Calculated properties

| compound | system | method | net Bader charge on the adsorbate [e] | work function change on adsorption [eV] |
|---|---|---|---|---|
| SiMe3(NHSiMe3) adsorbed on Ru(0001), with a full layer of H in fcc hollows | adsorbed as the whole molecule, 0.99 per square nanometre | r2SCAN+rVV10 | -0.02 | -0.01 |